Simulation summary

Compound; Symmetry; Functional; Result
SrGaAl; #129; r²SCAN; "unscreened Drude plasma energy 2.77 eV; minimum Drude plasma frequency over polarization directions 1.05 eV; lowest volume plasmon energy Ep 12.04 eV; solar absorptivity of the opaque material 45 %; light transmittance τv of a 10 nm layer 13 %; width of the photon-energy range with hyperbolic dispersion 0.34 eV"
CeMg2P2; #164; r²SCAN; "unscreened Drude plasma energy 2.51 eV; lowest volume plasmon energy Ep 14.86 eV; solar absorptivity of the opaque material 65 %; light transmittance τv of a 10 nm layer 73 %; interband ε2 averaged over 800–2500 nm 11"
Cs2Yb2AsP; #99; r2SCAN+rVV10; "unscreened Drude plasma energy 0.71 eV; minimum Drude plasma frequency over polarization directions 0.53 eV; lowest volume plasmon energy Ep 6.97 eV; solar absorptivity of the opaque material 77 %; light transmittance τv of a 10 nm layer 78 %; width of the photon-energy range with hyperbolic dispersion 0.00 eV"
Rh4Zn2InSn; #123; r²SCAN; "unscreened Drude plasma energy 4.73 eV; lowest volume plasmon energy Ep 13.44 eV; solar absorptivity of the opaque material 46 %; light transmittance τv of a 10 nm layer 24 %; width of the photon-energy range with hyperbolic dispersion 0.00 eV; interband ε2 averaged over 800–2500 nm 20"
NbRhPd2; I4/mmm; r²SCAN; "unscreened Drude plasma energy 3.54 eV; minimum Drude plasma frequency over polarization directions 3.47 eV; lowest volume plasmon energy Ep 9.38 eV; solar absorptivity of the opaque material 38 %; light transmittance τv of a 10 nm layer 9 %; width of the photon-energy range with hyperbolic dispersion 0.00 eV"
ScZrPd14; P4/mmm; r²SCAN; "unscreened Drude plasma energy 3.92 eV; minimum Drude plasma frequency over polarization directions 3.60 eV; lowest volume plasmon energy Ep 8.54 eV; solar absorptivity of the opaque material 37 %; light transmittance τv of a 10 nm layer 17 %; width of the photon-energy range with hyperbolic dispersion 0.00 eV"
HfPt4Zn2In; #123; r²SCAN; "unscreened Drude plasma energy 5.78 eV; minimum Drude plasma frequency over polarization directions 1.96 eV; lowest volume plasmon energy Ep 13.13 eV; solar absorptivity of the opaque material 41 %; light transmittance τv of a 10 nm layer 24 %; width of the photon-energy range with hyperbolic dispersion 0.00 eV"
W4MoCr5; #123; r²SCAN; "unscreened Drude plasma energy 5.14 eV; minimum Drude plasma frequency over polarization directions 4.76 eV; lowest volume plasmon energy Ep 12.13 eV; solar absorptivity of the opaque material 37 %; light transmittance τv of a 10 nm layer 13 %; width of the photon-energy range with hyperbolic dispersion 0.00 eV"
Mg5TiRh6; #65; r²SCAN; "unscreened Drude plasma energy 5.56 eV; minimum Drude plasma frequency over polarization directions 5.36 eV; lowest volume plasmon energy Ep 7.82 eV; −Re(ε)/Im(ε) at a wavelength of 633 nm 0.05; solar absorptivity of the opaque material 38 %; light transmittance τv of a 10 nm layer 25 %"
ThCuSi; #187; r²SCAN; "unscreened Drude plasma energy 3.71 eV; minimum Drude plasma frequency over polarization directions 3.62 eV; lowest volume plasmon energy Ep 15.08 eV; interband absorption onset energy 0.52 eV; solar absorptivity of the opaque material 48 %; light transmittance τv of a 10 nm layer 24 %"
Au6Sn2Sb; #12; r²SCAN; "unscreened Drude plasma energy 6.26 eV; minimum Drude plasma frequency over polarization directions 5.16 eV; lowest volume plasmon energy Ep 10.34 eV; −Re(ε)/Im(ε) at a wavelength of 633 nm 0.75; solar absorptivity of the opaque material 24 %; light transmittance τv of a 10 nm layer 18 %"
HfRh6Al5; Cmmm; r²SCAN; "unscreened Drude plasma energy 3.83 eV; minimum Drude plasma frequency over polarization directions 3.05 eV; lowest volume plasmon energy Ep 19.72 eV; solar absorptivity of the opaque material 49 %; light transmittance τv of a 10 nm layer 31 %; width of the photon-energy range with hyperbolic dispersion 0.00 eV"
Y5ScIr6; #65; r²SCAN; "unscreened Drude plasma energy 5.16 eV; minimum Drude plasma frequency over polarization directions 4.55 eV; lowest volume plasmon energy Ep 11.19 eV; −Re(ε)/Im(ε) at a wavelength of 633 nm 0.91; solar absorptivity of the opaque material 36 %; light transmittance τv of a 10 nm layer 47 %"
Mg2ZrPd8; #12; r²SCAN; "unscreened Drude plasma energy 3.36 eV; minimum Drude plasma frequency over polarization directions 2.86 eV; lowest volume plasmon energy Ep 9.11 eV; −Re(ε)/Im(ε) at a wavelength of 633 nm 0.04; solar absorptivity of the opaque material 39 %; light transmittance τv of a 10 nm layer 20 %"
Ru2Rh4Pd; #166; r²SCAN; "unscreened Drude plasma energy 7.75 eV; minimum Drude plasma frequency over polarization directions 6.12 eV; lowest volume plasmon energy Ep 9.33 eV; −Re(ε)/Im(ε) at a wavelength of 633 nm 0.99; solar absorptivity of the opaque material 18 %; light transmittance τv of a 10 nm layer 9 %"
Rh2IrAl3; P4/mmm; r²SCAN; "unscreened Drude plasma energy 4.43 eV; minimum Drude plasma frequency over polarization directions 4.37 eV; lowest volume plasmon energy Ep 20.14 eV; solar absorptivity of the opaque material 48 %; light transmittance τv of a 10 nm layer 33 %; width of the photon-energy range with hyperbolic dispersion 0.00 eV"